At the PET-OMat-S (machine-learned potential) level, In2AlGaB2P6 (space group P1) shows a bulk modulus K of 87 GPa. At the PBEsol+SOC level, ScRhPdCd (space group No. 216) shows a calculated band gap of 0.00 eV. At the LDA level, PtTeSe4 (space group C2/m) shows a calculated band gap of 0.00 eV. According to PBEsol, VSiGe (space group No. 153) has a lowest zone-center optical phonon frequency (negative if imaginary) of 129.1 1/cm. According to PBEsol, CdZn4S4Se (space group No. 119) has a c13 of 60.49 GPa, a c33 of 97.47 GPa, a c44 of 39.33 GPa, a ν_H of 0.324, a polycrystalline longitudinal sound velocity of 4.885 km/s and an isotropic aggregate V_S of 2.495 km/s. At the r2SCAN level, Sc6Li2CdGa3 (space group No. 71) shows an average bond length from Li to its 8 closest atoms of 2.930 Å. At the PBEsol level, CaSn2 (space group No. 63) shows a formation energy per atom of -0.49 eV per atom. According to PBEsol, La2Cd4Zn2GaSn (space group C222) has a lowest zone-center optical phonon frequency (negative if imaginary) of -28.40 1/cm.